NbOI₂ (#1), neutral Nb vacancy (V_Nb), 32-atom simulation cell / rSCAN / calculated highest occupied to lowest unoccupied eigenvalue gap 0.447 eV